Calculated properties

SCAN run on ordered LiTa0.5Nb0.5O3 [R3, No. 146], neutral Li interstitial, 40-atom cell, from the pure elements (remark: doubtful: it includes the strain energy of another functional's geometry) finished: E_f = -0.32 eV